Simulation summary

[DFT (r2SCAN)] Sc2ZnAl5 [Pbam] (remark: metallic, and in good metals electrons carry most of the heat): bulk over shear modulus = 1.18, longitudinal sound speed = 7.45 km/s, transverse sound speed = 4.71 km/s, mean sound speed = 5.18 km/s, Debye temperature = 601 K, minimum lattice thermal conductivity = 1.4 W/(m K)
[DFT (r2SCAN)] BaMg2Zr2O7 [#139]: bulk over shear modulus = 1.67, longitudinal sound speed = 7.40 km/s, transverse sound speed = 4.27 km/s, mean sound speed = 4.74 km/s, Debye temperature = 602 K, minimum lattice thermal conductivity = 1.6 W/(m K)
[DFT (r2SCAN)] CaLa2Ga6 [P6/mmm] (remark: metallic, and in good metals electrons carry most of the heat): bulk over shear modulus = 1.30, longitudinal sound speed = 4.82 km/s, transverse sound speed = 2.97 km/s, mean sound speed = 3.28 km/s, Debye temperature = 340 K, minimum lattice thermal conductivity = 0.73 W/(m K)
[DFT (r2SCAN)] La3ScIn12 [#123] (remark: metallic, and in good metals electrons carry most of the heat): bulk over shear modulus = 1.95, longitudinal sound speed = 3.59 km/s, transverse sound speed = 1.98 km/s, mean sound speed = 2.20 km/s, Debye temperature = 221 K, minimum lattice thermal conductivity = 0.48 W/(m K)
[DFT (r2SCAN)] Sc5CoRu4 [#123] (remark: metallic, and in good metals electrons carry most of the heat): bulk over shear modulus = 2.34, longitudinal sound speed = 5.54 km/s, transverse sound speed = 2.89 km/s, mean sound speed = 3.23 km/s, Debye temperature = 381 K, minimum lattice thermal conductivity = 0.99 W/(m K)
[DFT (r2SCAN)] Rb2UO4 (rubidium uranate) [#139]: bulk over shear modulus = 2.19, longitudinal sound speed = 4.00 km/s, transverse sound speed = 2.13 km/s, mean sound speed = 2.38 km/s, Debye temperature = 266 K, minimum lattice thermal conductivity = 0.65 W/(m K)
[DFT (r2SCAN)] Mn3Ta2S8 [#55] (remark: metallic, and in good metals electrons carry most of the heat): bulk over shear modulus = 1.23, longitudinal sound speed = 3.48 km/s, transverse sound speed = 2.17 km/s, mean sound speed = 2.39 km/s, Debye temperature = 261 K, minimum lattice thermal conductivity = 0.58 W/(m K)
[r²SCAN+rVV10] Ba2AsTe4 [#11] (remark: metallic, and in good metals electrons carry most of the heat): bulk over shear modulus = 2.09, longitudinal sound speed = 2.84 km/s, transverse sound speed = 1.54 km/s, mean sound speed = 1.71 km/s, Debye temperature = 155 K, minimum lattice thermal conductivity = 0.30 W/(m K)
[DFT (r2SCAN)] Pd4PtSn [#65] (remark: metallic, and in good metals electrons carry most of the heat): bulk over shear modulus = 3.74, longitudinal sound speed = 4.36 km/s, transverse sound speed = 1.94 km/s, mean sound speed = 2.19 km/s, Debye temperature = 260 K, minimum lattice thermal conductivity = 0.73 W/(m K)
[DFT (r2SCAN)] Ca2IrCuAl [#44] (remark: metallic, and in good metals electrons carry most of the heat): bulk over shear modulus = 2.09, longitudinal sound speed = 4.52 km/s, transverse sound speed = 2.44 km/s, mean sound speed = 2.72 km/s, Debye temperature = 295 K, minimum lattice thermal conductivity = 0.69 W/(m K)
[DFT (r2SCAN)] Ru2FeAl [#225] (remark: metallic, and in good metals electrons carry most of the heat): bulk over shear modulus = 1.78, longitudinal sound speed = 6.70 km/s, transverse sound speed = 3.79 km/s, mean sound speed = 4.22 km/s, Debye temperature = 533 K, minimum lattice thermal conductivity = 1.4 W/(m K)
[DFT (r2SCAN)] Ta2NiRuSn2 [#122]: bulk over shear modulus = 2.15, longitudinal sound speed = 4.98 km/s, transverse sound speed = 2.67 km/s, mean sound speed = 2.98 km/s, Debye temperature = 335 K, minimum lattice thermal conductivity = 0.82 W/(m K)
[DFT (r2SCAN)] Fe4CuZn5 [#123] (remark: metallic, and in good metals electrons carry most of the heat): bulk over shear modulus = 2.56, longitudinal sound speed = 5.02 km/s, transverse sound speed = 2.55 km/s, mean sound speed = 2.85 km/s, Debye temperature = 366 K, minimum lattice thermal conductivity = 1.0 W/(m K)
[DFT (r2SCAN)] Mg2Co5InB2 [P4/mbm] (remark: metallic, and in good metals electrons carry most of the heat): bulk over shear modulus = 1.77, longitudinal sound speed = 6.03 km/s, transverse sound speed = 3.42 km/s, mean sound speed = 3.81 km/s, Debye temperature = 502 K, minimum lattice thermal conductivity = 1.4 W/(m K)
[DFT (r2SCAN)] Sc4Pt2AgAu [#166] (remark: metallic, and in good metals electrons carry most of the heat): bulk over shear modulus = 3.43, longitudinal sound speed = 4.22 km/s, transverse sound speed = 1.93 km/s, mean sound speed = 2.18 km/s, Debye temperature = 245 K, minimum lattice thermal conductivity = 0.64 W/(m K)
[DFT (r2SCAN)] Y4CuGa12 [#229] (remark: metallic, and in good metals electrons carry most of the heat): bulk over shear modulus = 1.90, longitudinal sound speed = 4.55 km/s, transverse sound speed = 2.53 km/s, mean sound speed = 2.82 km/s, Debye temperature = 317 K, minimum lattice thermal conductivity = 0.76 W/(m K)
[DFT (r2SCAN)] AgInSnS4 [#74]: bulk over shear modulus = 2.94, longitudinal sound speed = 4.56 km/s, transverse sound speed = 2.21 km/s, mean sound speed = 2.48 km/s, Debye temperature = 261 K, minimum lattice thermal conductivity = 0.62 W/(m K)
[r²SCAN+rVV10] BaAu2SbAs [#11] (remark: metallic, and in good metals electrons carry most of the heat): bulk over shear modulus = 2.67, longitudinal sound speed = 3.43 km/s, transverse sound speed = 1.72 km/s, mean sound speed = 1.92 km/s, Debye temperature = 197 K, minimum lattice thermal conductivity = 0.45 W/(m K)
[DFT (r2SCAN)] RbO2H2F [#113]: bulk over shear modulus = 2.64, longitudinal sound speed = 3.53 km/s, transverse sound speed = 1.77 km/s, mean sound speed = 1.98 km/s, Debye temperature = 250 K, minimum lattice thermal conductivity = 0.70 W/(m K)
[DFT (r2SCAN)] MoPd4Pt5 [#123] (remark: metallic, and in good metals electrons carry most of the heat): bulk over shear modulus = 3.16, longitudinal sound speed = 4.51 km/s, transverse sound speed = 2.13 km/s, mean sound speed = 2.40 km/s, Debye temperature = 289 K, minimum lattice thermal conductivity = 0.80 W/(m K)
[DFT (r2SCAN)] Sc3ZrSn2N2 [#156] (remark: metallic, and in good metals electrons carry most of the heat): bulk over shear modulus = 1.58, longitudinal sound speed = 6.14 km/s, transverse sound speed = 3.60 km/s, mean sound speed = 3.99 km/s, Debye temperature = 462 K, minimum lattice thermal conductivity = 1.1 W/(m K)
[DFT (r2SCAN)] Ca3Mg4Ge4 [#71] (remark: metallic, and in good metals electrons carry most of the heat): bulk over shear modulus = 1.27, longitudinal sound speed = 5.61 km/s, transverse sound speed = 3.48 km/s, mean sound speed = 3.83 km/s, Debye temperature = 405 K, minimum lattice thermal conductivity = 0.88 W/(m K)
[DFT (r2SCAN)] CoGeSe [#4]: bulk over shear modulus = 1.35, longitudinal sound speed = 5.76 km/s, transverse sound speed = 3.52 km/s, mean sound speed = 3.88 km/s, Debye temperature = 461 K, minimum lattice thermal conductivity = 1.1 W/(m K)
[DFT (r2SCAN)] Nb2FePtSn2 [#122]: bulk over shear modulus = 2.36, longitudinal sound speed = 5.21 km/s, transverse sound speed = 2.71 km/s, mean sound speed = 3.03 km/s, Debye temperature = 339 K, minimum lattice thermal conductivity = 0.83 W/(m K)